Calculated properties

LAK on r²SCAN geometries run on amorphous InGaZnO_x (In/Ga/Zn molar ratio 2/1/1), O atom (bonded to 1 In and 2 Ga at 1.82 to 2.20 Å), pristine, quenched model 4 (remark: such values missed their lab check; a learned potential made the glass; the sign means little, as η is near 1) finished: ¹⁷O NMR quadrupolar coupling parameter C_Q = 4.30 MHz
DFT (r2SCAN) run on amorphous gallium-zinc oxide (5:1 Ga:Zn), O atom (bonded to 2 Ga and 1 Zn; 2.88 Å from the defect) at interstitial H (charge -1; as H on metal; nearest metals Ga at 1.5 Å, Ga at 2.0 Å, Ga at 3.2 Å, Zn at 3.3 Å and Ga at 3.6 Å) (remark: such values missed their lab check; a learned potential made the glass; usually not the lowest form at this charge; includes a lasting rearrangement of the glass) finished: ¹⁷O NMR quadrupolar coupling parameter C_Q = 4.38 MHz, η (EFG) = 0.45
HSE06 on r²SCAN geometries run on amorphous InGaZnO4 (cooled at 270 K/ps), O atom (bonded to 2 In and 2 Zn; 3.88 Å from the defect) at an O vacancy holding one H (charge +1; as H on metal; the missing O was bonded to 2 In and 2 Ga; nearest metals Ga at 1.9 Å, In at 2.2 Å, Ga at 2.6 Å, In at 2.8 Å and In at 3.5 Å) (remark: such values missed their lab check; a learned potential made the glass) finished: ¹⁷O NMR quadrupolar coupling parameter C_Q = -2.46 MHz
HSE06 on r²SCAN geometries run on amorphous indium-gallium oxide (3:1 In:Ga), O atom (bonded to 3 In and 1 Ga at 1.82 to 2.41 Å), pristine, quenched model 3 (remark: such values missed their lab check; a learned potential made the glass) finished: ¹⁷O NMR quadrupolar coupling parameter C_Q = -2.93 MHz
HSE06 on r²SCAN geometries run on amorphous InGaZnO_x (In/Ga/Zn molar ratio 3/1/2), O atom (bonded to 3 In and 1 Zn; 2.99 Å from the defect) at an O vacancy holding one H (charge -1; as H on metal; the missing O was bonded to 2 In and 1 Ga; nearest metals In at 2.0 Å, In at 2.3 Å, Ga at 2.4 Å, Ga at 3.0 Å and Zn at 3.5 Å) (remark: such values missed their lab check; a learned potential made the glass; metals trap two of the electrons, and in HSE06 such forms are almost never as stable as charge +1) finished: ¹⁷O NMR quadrupolar coupling parameter C_Q = 4.23 MHz
DFT (r2SCAN) run on amorphous Ga-Zn oxide (Ga:Zn = 1:1), O atom (bonded to 2 Ga and 2 Zn; to 1 Ga and 2 Zn without the defect; 3.86 Å from the defect) at an O vacancy (charge +2; the missing O was bonded to 1 Ga and 3 Zn; nearest metals Ga at 2.1 Å, Zn at 2.2 Å, Zn at 2.2 Å, Zn at 2.2 Å and Ga at 3.0 Å) (remark: such values missed their lab check; a learned potential made the glass; includes a lasting rearrangement of the glass) finished: ¹⁷O NMR quadrupolar coupling parameter C_Q = -3.35 MHz, η (EFG) = 0.14
LAK on r²SCAN geometries run on amorphous InGaZnO_x (In/Ga/Zn molar ratio 5/1/3), O atom (bonded to 3 In; 2.97 Å from the defect) at an O vacancy holding two H (charge 0; as two H on metals; the missing O was bonded to 3 In and 1 Zn; nearest metals In at 2.0 Å, In at 2.5 Å, Zn at 2.5 Å, In at 2.7 Å and In at 2.8 Å) (remark: such values missed their lab check; a learned potential made the glass; includes a lasting rearrangement of the glass) finished: ¹⁷O NMR quadrupolar coupling parameter C_Q = 4.22 MHz
HSE06 on r²SCAN geometries run on amorphous InGaZnO_x (In/Ga/Zn molar ratio 1/1/2), O atom (bonded to 1 Ga and 2 Zn; 2.95 Å from the defect) at an O vacancy holding one H (charge -1; as H on metal; the missing O was bonded to 2 Ga and 1 Zn; nearest metals In at 1.8 Å, Zn at 2.1 Å, Ga at 2.7 Å, In at 3.0 Å and Ga at 3.1 Å) (remark: such values missed their lab check; a learned potential made the glass; it may ionize in a larger cell; metals trap two of the electrons, and in HSE06 such forms are almost never as stable as charge +1) finished: ¹⁷O NMR quadrupolar coupling parameter C_Q = 6.06 MHz
HSE06 on r²SCAN geometries run on amorphous indium-zinc oxide (1:5 In:Zn), O atom (bonded to 4 Zn; 2.68 Å from the defect) at an O vacancy holding two H (charge 0; as two H on metals; the missing O was bonded to 1 In and 3 Zn; nearest metals Zn at 2.0 Å, Zn at 2.1 Å, In at 2.4 Å, Zn at 2.6 Å and Zn at 2.6 Å) (remark: such values missed their lab check; a learned potential made the glass) finished: ¹⁷O NMR quadrupolar coupling parameter C_Q = 2.13 MHz
DFT (r2SCAN) run on amorphous InGaZnO_x (In/Ga/Zn molar ratio 1/2/1), O atom (bonded to 1 In, 1 Ga and 2 Zn; 2.56 Å from the defect) at an O vacancy (charge +2; the missing O was bonded to 1 In, 2 Ga and 1 Zn; nearest metals Ga at 2.4 Å, Zn at 2.5 Å, In at 2.5 Å, Ga at 2.8 Å and Ga at 3.6 Å) (remark: such values missed their lab check; a learned potential made the glass) finished: ¹⁷O NMR quadrupolar coupling parameter C_Q = 2.50 MHz, η (EFG) = 0.65
LAK on r²SCAN geometries run on Ga₂O₃ in the amorphous phase, O atom (bonded to 3 Ga; 2.84 Å from the defect) at an O vacancy (charge +2; the missing O was bonded to 3 Ga; nearest metals Ga at 2.1 Å, Ga at 2.1 Å, Ga at 2.3 Å, Ga at 2.7 Å and Ga at 3.1 Å) (remark: such values missed their lab check; a learned potential made the glass) finished: ¹⁷O NMR quadrupolar coupling parameter C_Q = 4.24 MHz
DFT (r2SCAN) run on amorphous indium-zinc oxide (1:2 In:Zn), O atom (bonded to 3 In and 1 Zn; 3.31 Å from the defect) at interstitial H (charge -1; as H on metal; nearest metals Zn at 1.7 Å, Zn at 1.7 Å, Zn at 1.8 Å, Zn at 2.8 Å and In at 3.2 Å) (remark: such values missed their lab check; a learned potential made the glass; it may ionize in a larger cell; usually not the lowest form at this charge) finished: ¹⁷O NMR quadrupolar coupling parameter C_Q = 2.24 MHz, η (EFG) = 0.86
DFT (r2SCAN) run on amorphous InGaZnO_x (In/Ga/Zn molar ratio 1/1/4), O atom (bonded to 1 Ga and 3 Zn; 2.95 Å from the defect) at an O vacancy holding one H (charge +1; as H on metal; the missing O was bonded to 4 Zn; nearest metals Zn at 2.0 Å, Zn at 2.0 Å, Zn at 2.0 Å, Zn at 3.0 Å and Zn at 3.4 Å) (remark: such values missed their lab check; a learned potential made the glass) finished: ¹⁷O NMR quadrupolar coupling parameter C_Q = 2.20 MHz, η (EFG) = 0.72
HSE06 on r²SCAN geometries run on amorphous InGaZnO_x (In/Ga/Zn molar ratio 2/3/1), O atom (bonded to 1 In and 2 Ga; 2.83 Å from the defect) at an O vacancy holding one H (charge +1; as H on metal; the missing O was bonded to 1 In and 2 Ga; nearest metals Ga at 1.7 Å, In at 2.0 Å, Ga at 2.8 Å, Ga at 2.9 Å and Ga at 3.3 Å) (remark: such values missed their lab check; a learned potential made the glass) finished: ¹⁷O NMR quadrupolar coupling parameter C_Q = -6.43 MHz
HSE06 on r²SCAN geometries run on amorphous In-Ga oxide (In:Ga = 1:2), O atom (bonded to 3 Ga; 3.17 Å from the defect) at interstitial H (charge -1; as a hydroxyl; nearest metals In at 2.6 Å, In at 2.8 Å, Ga at 2.9 Å, Ga at 3.0 Å and Ga at 3.4 Å) (remark: such values missed their lab check; a learned potential made the glass; metals trap two of the electrons, and in HSE06 such forms are almost never as stable as charge +1) finished: ¹⁷O NMR quadrupolar coupling parameter C_Q = 3.08 MHz
DFT (r2SCAN) run on amorphous In-Ga-Zn oxide (In:Ga:Zn = 1:3:2), O atom (bonded to 1 In and 2 Ga at 1.84 to 2.12 Å), defect-free, quenched sample 2 (remark: such values missed their lab check; a learned potential made the glass) finished: ¹⁷O NMR quadrupolar coupling parameter C_Q = 5.65 MHz, η (EFG) = 0.16